Simulation summary

With LAK on r2SCAN geometries, we obtain for an O atom (bonded to 4 In at 2.15 to 2.37 Å) in non-crystalline In-Zn oxide of metal composition In:Zn = 2:1 (defect-free quenched configuration #4) (remark: such values missed their lab check; a learned potential made the glass) a quadrupole coupling C_Q of ¹⁷O of 3.43 MHz.
Calculations on an O atom (bonded to 1 In and 3 Zn; 3.24 Å from the defect) at an O vacancy holding one H (charge +1; as H on metal; the missing O was bonded to 4 Zn; nearest metals Zn at 1.9 Å, Zn at 1.9 Å, Zn at 2.4 Å, Zn at 3.1 Å and Zn at 3.2 Å) in non-crystalline In-Zn oxide of metal composition In:Zn = 1:2 with HSE06 on r2SCAN geometries (remark: such values missed their lab check; a learned potential made the glass) yield a quadrupole coupling C_Q of ¹⁷O of 3.36 MHz.
With HSE06 on r2SCAN geometries, we obtain for an O atom (neighbours Ga at 1.75 Å (which has 4 O), Ga at 1.76 Å (4 O); 1.56 Å from the defect) at an O vacancy (charge +2; the missing O was bonded to 2 Ga; nearest metals Ga at 2.7 Å, Ga at 2.7 Å, Ga at 2.9 Å, Ga at 2.9 Å and Ga at 3.4 Å) in non-crystalline In-Ga oxide of metal composition In:Ga = 1:5 (remark: such values missed their lab check; a learned potential made the glass; includes a lasting rearrangement of the glass) a quadrupole coupling C_Q of ¹⁷O of 5.13 MHz and a field-gradient asymmetry η of 0.62.
Calculations on an O atom (bonded to 1 In, 1 Ga and 2 Zn; 2.82 Å from the defect) at an O vacancy holding one H (charge -1; as H on metal; the missing O was bonded to 2 In and 1 Ga; nearest metals Ga at 2.0 Å, In at 2.4 Å, In at 2.4 Å, Zn at 3.1 Å and Ga at 3.1 Å) in amorphous In-Ga-Zn oxide (In:Ga:Zn = 2:1:3) with HSE06 on r2SCAN geometries (remark: such values missed their lab check; a learned potential made the glass; it may ionize in a larger cell; metals trap two of the electrons, and in HSE06 such forms are almost never as stable as charge +1; includes a lasting rearrangement of the glass) yield a quadrupole coupling C_Q of ¹⁷O of -2.55 MHz.
Calculations on an O atom (bonded to 3 In; 3.09 Å from the defect) at an O vacancy (charge +2; the missing O was bonded to 1 In and 2 Ga; nearest metals In at 1.9 Å, Ga at 2.5 Å, Ga at 2.6 Å, Ga at 3.0 Å and Ga at 3.3 Å) in amorphous InGaZnO_x (In/Ga/Zn molar ratio 2/3/1) with r2SCAN (remark: such values missed their lab check; a learned potential made the glass) yield a quadrupole coupling C_Q of ¹⁷O of -4.78 MHz and a field-gradient asymmetry η of 0.69.
Calculations on an O atom (bonded to 1 In and 2 Ga; 3.09 Å from the defect) at an O vacancy (charge 0; the missing O was bonded to 1 In and 2 Ga; nearest metals Ga at 1.7 Å, In at 1.8 Å, Ga at 2.4 Å, Ga at 3.4 Å and Ga at 3.4 Å) in amorphous In-Ga oxide (In:Ga = 1:2) with HSE06 on r2SCAN geometries (remark: such values missed their lab check; a learned potential made the glass; it may ionize in a larger cell) yield a quadrupole coupling C_Q of ¹⁷O of -4.44 MHz.
With LAK on r2SCAN geometries, we obtain for an O atom (bonded to 1 In and 3 Zn; 2.75 Å from the defect) (the higher in coupling of 2 such) at an O vacancy holding two H (charge 0; as two H on metals; the missing O was bonded to 4 Zn; nearest metals Zn at 1.9 Å, Zn at 1.9 Å, Zn at 2.3 Å, Zn at 2.4 Å and Zn at 3.1 Å) in non-crystalline In-Zn oxide of metal composition In:Zn = 1:5 (remark: such values missed their lab check; a learned potential made the glass) a quadrupole coupling C_Q of ¹⁷O of 2.26 MHz.
With LAK on r2SCAN geometries, we obtain for an O atom (bonded to 1 In and 2 Ga; 2.00 Å from the defect) at an O vacancy (charge +2; the missing O was bonded to 3 Ga; nearest metals Ga at 1.7 Å, Ga at 2.3 Å, Ga at 2.3 Å, Ga at 3.4 Å and Ga at 3.6 Å) in amorphous InGaZnO_x (In/Ga/Zn molar ratio 1/4/1) (remark: such values missed their lab check; a learned potential made the glass) a quadrupole coupling C_Q of ¹⁷O of 6.05 MHz.
Calculations on an O atom (bonded to 3 Ga; 3.43 Å from the defect) at interstitial H (charge -1; as H on metal; nearest metals Zn at 1.6 Å, In at 1.9 Å, Zn at 2.5 Å, Ga at 3.5 Å and Ga at 3.5 Å) in non-crystalline InGaZnO4 with LAK on r2SCAN geometries (remark: such values missed their lab check; a learned potential made the glass; usually not the lowest form at this charge) yield a quadrupole coupling C_Q of ¹⁷O of 3.50 MHz.
With LAK on r2SCAN geometries, we obtain for an O atom (bonded to 2 Ga and 1 Zn; 3.41 Å from the defect) at an O vacancy holding two H (charge +2; as one H on metal and a hydroxyl; the missing O was bonded to 2 In, 1 Ga and 1 Zn; nearest metals Zn at 1.8 Å, Ga at 1.9 Å, In at 2.8 Å, In at 2.8 Å and In at 3.2 Å) in amorphous InGaZnO_x (In/Ga/Zn molar ratio 3/2/1) (remark: such values missed their lab check; a learned potential made the glass; the sign means little, as η is near 1) a quadrupole coupling C_Q of ¹⁷O of 4.54 MHz.
With LAK on r2SCAN geometries, we obtain for an O atom (bonded to 3 Ga; 2.65 Å from the defect) (the lower in coupling of 2 such) at an O vacancy holding one H (charge +1; as H on metal; the missing O was bonded to 3 Ga; nearest metals Ga at 1.9 Å, Ga at 1.9 Å, Ga at 2.2 Å, Ga at 3.2 Å and Ga at 3.4 Å) in amorphous Ga2O3 (remark: such values missed their lab check; a learned potential made the glass; the sign means little, as η is near 1) a quadrupole coupling C_Q of ¹⁷O of -4.25 MHz.
With LAK on r2SCAN geometries, we obtain for an O atom (bonded to 2 Ga and 2 Zn at 1.93 to 2.16 Å) in amorphous InGaZnO_x (In/Ga/Zn molar ratio 1/2/1) (defect-free quenched configuration #5) (remark: such values missed their lab check; a learned potential made the glass) a quadrupole coupling C_Q of ¹⁷O of -1.18 MHz.
Calculations on an O atom (bonded to 3 In and 1 Zn; 2.58 Å from the defect) at an O vacancy (charge +2; the missing O was bonded to 4 In; nearest metals In at 2.1 Å, In at 2.2 Å, In at 2.5 Å, In at 2.6 Å and Zn at 3.4 Å) in amorphous InGaZnO_x (In/Ga/Zn molar ratio 10/1/1) with LAK on r2SCAN geometries (remark: such values missed their lab check; a learned potential made the glass; the sign means little, as η is near 1) yield a quadrupole coupling C_Q of ¹⁷O of -2.44 MHz.
Calculations on an O atom (bonded to 2 Ga and 2 Zn; 3.40 Å from the defect) at an O vacancy holding two H (charge +2; as one H on metal and a hydroxyl; the missing O was bonded to 2 Ga and 2 Zn; nearest metals Zn at 1.5 Å, Ga at 1.9 Å, Zn at 2.2 Å, Ga at 2.3 Å and Ga at 3.3 Å) in amorphous In-Ga-Zn oxide (In:Ga:Zn = 1:3:2) with r2SCAN (remark: such values missed their lab check; a learned potential made the glass) yield a quadrupole coupling C_Q of ¹⁷O of 2.25 MHz and a field-gradient asymmetry η of 0.72.
Calculations on an O atom (bonded to 3 In and 1 Zn at 2.12 to 2.41 Å) in amorphous InGaZnO_x (In/Ga/Zn molar ratio 1/3/6) (defect-free quenched configuration #6) with LAK on r2SCAN geometries (remark: such values missed their lab check; a learned potential made the glass; the sign means little, as η is near 1) yield a quadrupole coupling C_Q of ¹⁷O of 3.75 MHz.
With r2SCAN with semicore states, we obtain for an O atom (bonded to 2 Ga and 2 Zn at 1.88 to 2.11 Å) in amorphous Ga-Zn oxide (Ga:Zn = 2:1) (defect-free, quenched sample 6) (remark: such values missed their lab check; a learned potential made the glass) a quadrupole coupling C_Q of ¹⁷O of 2.11 MHz.
With r2SCAN, we obtain for an O atom (bonded to 4 Zn; to 5 Zn without the defect; 3.02 Å from the defect) at interstitial H (charge +1; as a hydroxyl; nearest metals Zn at 2.5 Å, Zn at 2.5 Å, Zn at 2.6 Å, Zn at 2.8 Å and Zn at 2.9 Å) in non-crystalline Ga-Zn oxide of metal composition Ga:Zn = 1:5 (remark: such values missed their lab check; a learned potential made the glass; includes a lasting rearrangement of the glass) a quadrupole coupling C_Q of ¹⁷O of -2.60 MHz and a field-gradient asymmetry η of 0.46.
With HSE06 on r2SCAN geometries, we obtain for an O atom (bonded to 3 In; to 4 In without the defect; 1.88 Å from the defect) at interstitial H (charge +1; as a hydroxyl; nearest metals In at 2.6 Å, In at 2.6 Å, In at 2.6 Å, In at 2.8 Å and In at 3.4 Å) in non-crystalline In-Zn oxide of metal composition In:Zn = 5:1 (remark: such values missed their lab check; a learned potential made the glass) a quadrupole coupling C_Q of ¹⁷O of 3.72 MHz.
With LAK on r2SCAN geometries, we obtain for an O atom (bonded to 4 In; 3.27 Å from the defect) at interstitial H (charge -1; as H on metal; nearest metals In at 1.8 Å, In at 2.2 Å, In at 2.8 Å, Ga at 3.6 Å and In at 3.6 Å) in amorphous InGaZnO_x (In/Ga/Zn molar ratio 3/1/1) (remark: such values missed their lab check; a learned potential made the glass; the structure isn't a minimum in HSE06; usually not the lowest form at this charge; includes a lasting rearrangement of the glass) a quadrupole coupling C_Q of ¹⁷O of -1.91 MHz.
With HSE06 on r2SCAN geometries, we obtain for an O atom (bonded to 1 In, 1 Ga and 2 Zn; 3.57 Å from the defect) at an O vacancy (charge +2; the missing O was bonded to 2 In and 2 Zn; nearest metals Zn at 2.3 Å, In at 2.3 Å, In at 2.3 Å, Zn at 2.8 Å and Zn at 3.2 Å) in amorphous InGaZnO_x (In/Ga/Zn molar ratio 1/1/2) (remark: such values missed their lab check; a learned potential made the glass) a quadrupole coupling C_Q of ¹⁷O of 3.85 MHz.
Calculations on an O atom (neighbours In at 2.05 Å (which has 4 O), In at 2.16 Å (5 O), In at 2.31 Å (6 O), In at 2.35 Å (6 O); 2.18 Å from the defect) at an O vacancy (charge +2; the missing O was bonded to 3 In and 1 Ga; nearest metals In at 2.4 Å, In at 2.4 Å, Ga at 2.5 Å, In at 2.6 Å and Ga at 3.1 Å) in non-crystalline In-Ga oxide of metal composition In:Ga = 1:1 with LAK on r2SCAN geometries (remark: such values missed their lab check; a learned potential made the glass; includes a lasting rearrangement of the glass) yield a quadrupole coupling C_Q of ¹⁷O of 1.49 MHz and a field-gradient asymmetry η of 0.63.
With HSE06 on r2SCAN geometries, we obtain for an O atom (bonded to 2 In and 2 Zn; 3.62 Å from the defect) at interstitial H (charge -1; as a hydroxyl; nearest metals Zn at 2.3 Å, Zn at 2.5 Å, In at 2.8 Å, Zn at 3.3 Å and In at 3.3 Å) in non-crystalline In-Zn oxide of metal composition In:Zn = 1:1 (remark: such values missed their lab check; a learned potential made the glass; it may ionize in a larger cell; metals trap two of the electrons, and in HSE06 such forms are almost never as stable as charge +1) a quadrupole coupling C_Q of ¹⁷O of -2.32 MHz.
With LAK on r2SCAN geometries, we obtain for an O atom (bonded to 3 Ga; 3.74 Å from the defect) at interstitial H (charge -1; as H on metal; nearest metals Ga at 1.5 Å, Zn at 2.0 Å, Ga at 3.0 Å, Ga at 3.3 Å and Ga at 3.3 Å) in non-crystalline Ga-Zn oxide of metal composition Ga:Zn = 5:1 (remark: such values missed their lab check; a learned potential made the glass; usually not the lowest form at this charge; includes a lasting rearrangement of the glass) a quadrupole coupling C_Q of ¹⁷O of 4.90 MHz.
With LAK on r2SCAN geometries, we obtain for an O atom (bonded to 1 Ga and 3 Zn; 3.37 Å from the defect) at an O vacancy (charge +2; the missing O was bonded to 4 Zn; nearest metals Zn at 2.2 Å, Zn at 2.6 Å, Zn at 2.8 Å, Ga at 3.1 Å and Zn at 3.3 Å) in amorphous Ga-Zn oxide (Ga:Zn = 1:2) (remark: such values missed their lab check; a learned potential made the glass; includes a lasting rearrangement of the glass) a quadrupole coupling C_Q of ¹⁷O of -1.66 MHz.